Simulation summary

r2SCAN meta-GGA predicts that O8 Ta3 Zn2 (C2/m, monoclinic) has a density of electronic states g(E) within roughly 0.4 eV on either side of the Fermi level of 0.288 states/eV per atom.
HSE06 hybrid DFT predicts that Si1 Te2 (Pa-3, cubic) (+0.8% axial strain in the [111] direction) has a density of electronic states g(E) within roughly 0.4 eV on either side of the Fermi level of 0.473 states/eV per atom.
r2SCAN meta-GGA predicts that Ag2 Al8 Ni2 Ru1 W3 (Fmmm, orthorhombic) has a density of electronic states g(E) within roughly 0.4 eV on either side of the Fermi level of 0.416 states/eV per atom, a Voigt–Reuss–Hill shear modulus of 72.97 GPa, an E_VRH of 190.9 GPa, a Poisson's ratio from the Hill-averaged bulk and shear moduli of 0.308, an aggregate compressional wave velocity V_P of 5.497 km s⁻¹ and a polycrystalline transverse sound velocity of 2.897 km s⁻¹.
vdW-DF3-opt2 predicts that Ca1 Zn1 (Cmcm, orthorhombic) has a density of electronic states g(E) within roughly 0.4 eV on either side of the Fermi level of 0.793 states/eV per atom.
r2SCAN meta-GGA gives Al6 Cu1 La6 Pd1 Si4 (P-62m, hexagonal) a density of electronic states g(E) within roughly 0.4 eV on either side of the Fermi level of 0.467 states/eV per atom.
DFT (PBEsol) predicts that Ni2Pd4Cu3Al3 (P3m1) has a density of electronic states g(E) within roughly 0.4 eV on either side of the Fermi level of 0.514 states/eV per atom.
rev-vdW-DF2 predicts that Mo4ReS6Te4 (R3m) (at 2 GPa) has a density of electronic states g(E) within roughly 0.4 eV on either side of the Fermi level of 0.283 states/eV per atom.
r2SCAN meta-GGA gives NaRhAs (P213) (on the lattice of SrRhAs) a density of electronic states g(E) within roughly 0.4 eV on either side of the Fermi level of 0.568 states/eV per atom.